First-principles data

When P41212 TeO2(101) on P42/mbc SeO2(100) is calculated with r²SCAN+rVV10 with HSE06 band edges, the valence offset (film less substrate) is 2.31 eV and the conduction offset (film less substrate) is 1.42 eV.
When LaScO3(100) grown on MgAl2O4(110) is calculated with r²SCAN+rVV10 with HSE06 band edges, the valence offset (film less substrate) is 0.392 eV and the conduction offset (film less substrate) is -1.04 eV.